formula; system; method; remark; lower principal in-plane strain from the bulk's lattice (positive if tensile) [%]; higher principal in-plane strain from the bulk's lattice (positive if tensile) [%]; energy gained by relaxing the in-plane lattice [meV per cation]
a free-standing (001) film of 4 cation layers cut from tetragonal (P42/nmc) Hf0.5Zr0.5O2; indexed on a 3.6 × 3.6 × 5.2 Å cell, Hf and Zr in alternate planes, in-plane lattice relaxed, with areas as cut, bare; r2SCAN+rVV10; "not checked against measurements; the film left that phase as it relaxed, and what it became depends on the search"; -6.95; 7.61; 196.7